{"compound": "Bi12GeO20 (110) covered by V3Sn (110)", "method": "r²SCAN+rVV10", "minimum interfacial distance [Å]": 1.78, "interface dipole [eV]": 0.392}
{"compound": "CsCl (110) covered by Nb (110)", "method": "r²SCAN+rVV10", "minimum interfacial distance [Å]": 2.67, "interface dipole [eV]": 3.37}
{"compound": "Ge4As2Te7 (0001) covered by MoP (0001)", "method": "r²SCAN+rVV10", "minimum interfacial distance [Å]": 2.45, "interface dipole [eV]": -0.239}
{"compound": "cubic C (100) covered by NbP (103)", "method": "r²SCAN+rVV10", "minimum interfacial distance [Å]": 1.84, "interface dipole [eV]": -0.662}
{"compound": "P21/m NbSe3(001) on Pn-3m Ag2O(100)", "method": "r²SCAN+rVV10", "minimum interfacial distance [Å]": 1.90}
{"compound": "MgO (100) covered by Zr2Ni (211)", "method": "r²SCAN+rVV10", "minimum interfacial distance [Å]": 2.26, "interface dipole [eV]": 2.01}
{"compound": "BaCu2S2 (100) covered by CrB (111), fit 2", "method": "r²SCAN+rVV10", "minimum interfacial distance [Å]": 1.94, "interface dipole [eV]": 0.267}
{"compound": "RuSi (110) covered by LaZn (110)", "method": "r²SCAN+rVV10", "minimum interfacial distance [Å]": 2.46, "interface dipole [eV]": -2.09}
{"compound": "RuGa2 (010) covered by Bi (01-12), fit 2", "method": "r²SCAN+rVV10", "minimum interfacial distance [Å]": 2.84, "interface dipole [eV]": -1.03}
{"compound": "Fm-3m Co(100) on I41/amd TiO2(112)", "method": "r²SCAN+rVV10", "minimum interfacial distance [Å]": 1.94, "interface dipole [eV]": -0.882}
{"compound": "RbTmS2 (10-14) covered by Nd (0001)", "method": "r²SCAN+rVV10", "minimum interfacial distance [Å]": 2.81, "interface dipole [eV]": 1.16}
{"compound": "Rb2Se (111) covered by Au (111)", "method": "r²SCAN+rVV10", "minimum interfacial distance [Å]": 3.43, "interface dipole [eV]": 2.37}
{"compound": "Cu2CdSiTe4 (110) covered by Hf3Si2 (100)", "method": "r²SCAN+rVV10", "minimum interfacial distance [Å]": 2.27, "interface dipole [eV]": -1.36}
{"compound": "MgGeP2 (001) covered by Nb3Pt (100)", "method": "r²SCAN+rVV10", "minimum interfacial distance [Å]": 2.34, "interface dipole [eV]": -0.219}
{"compound": "NiO (100) covered by CoPt (001)", "method": "r²SCAN+rVV10", "minimum interfacial distance [Å]": 1.98, "interface dipole [eV]": 0.595}
{"compound": "Im-3m W(110) on Pbam Bi2Al4O9(001), fit 2", "method": "r²SCAN+rVV10", "minimum interfacial distance [Å]": 1.94, "interface dipole [eV]": 1.63}
{"compound": "CaMg2Sb2 (0001) covered by tetragonal YSi2 (001), fit 2", "method": "r²SCAN+rVV10", "minimum interfacial distance [Å]": 2.64, "interface dipole [eV]": 0.777}
{"compound": "I4/mcm Zr2Si(001) on Fm-3m GeTe(100)", "method": "r²SCAN+rVV10", "minimum interfacial distance [Å]": 2.45, "interface dipole [eV]": -0.225}
{"compound": "tetragonal PbTiO3 (100) covered by Nb4AlC3 (0001)", "method": "r²SCAN+rVV10", "minimum interfacial distance [Å]": 2.09, "interface dipole [eV]": 1.02}
{"compound": "rhombohedral Al2O3 (0001) covered by Nb2GaC (0001)", "method": "r²SCAN+rVV10", "minimum interfacial distance [Å]": 2.59, "interface dipole [eV]": 1.65}
{"compound": "Fm-3m HfC(100) on P21/c Ba3As14(010), fit 2", "method": "r²SCAN+rVV10", "minimum interfacial distance [Å]": 1.92, "interface dipole [eV]": -0.359}
{"compound": "cubic CdS (110) covered by Zr5Te6 (10-11)", "method": "r²SCAN+rVV10", "minimum interfacial distance [Å]": 2.51, "interface dipole [eV]": -0.374}
{"compound": "BeSiN2 (010) covered by PtGe (101), fit 2", "method": "r²SCAN+rVV10", "minimum interfacial distance [Å]": 1.89, "interface dipole [eV]": 0.418}
{"compound": "AlInAs2 (100) [zincblende (110)] covered by tetragonal YSi2 (001)", "method": "r²SCAN+rVV10", "minimum interfacial distance [Å]": 2.42, "interface dipole [eV]": -0.405}
{"compound": "Pnma Ni2Si(001) on Pnma PbBr2(100)", "method": "r²SCAN+rVV10", "minimum interfacial distance [Å]": 2.32, "interface dipole [eV]": -1.25}
{"compound": "Sr2GeSe4 (010) covered by Ir2Si (010), fit 2", "method": "r²SCAN+rVV10", "minimum interfacial distance [Å]": 2.50, "interface dipole [eV]": 2.15}
{"compound": "cubic HfO2 (110) covered by VB2 (10-12)", "method": "r²SCAN+rVV10", "minimum interfacial distance [Å]": 1.91, "interface dipole [eV]": 1.07}
{"compound": "B6O (10-11) covered by Al (100)", "method": "r²SCAN+rVV10", "minimum interfacial distance [Å]": 1.86, "interface dipole [eV]": -0.491}
{"compound": "Ta3N5 (001) covered by ZrTe (10-11)", "method": "r²SCAN+rVV10", "minimum interfacial distance [Å]": 2.19, "interface dipole [eV]": -0.0541}
{"compound": "In2O3 (110) covered by VTc (110)", "method": "r²SCAN+rVV10", "minimum interfacial distance [Å]": 1.87, "interface dipole [eV]": 0.966}
{"compound": "PbClF (001) covered by NbRu (111), fit 2", "method": "r²SCAN+rVV10", "minimum interfacial distance [Å]": 2.47, "interface dipole [eV]": -0.120}
{"compound": "P63/mcm Zr5Al3C(0001) on F-43m GaAs(111)B, fit 2", "method": "r²SCAN+rVV10", "minimum interfacial distance [Å]": 1.90, "interface dipole [eV]": -2.21}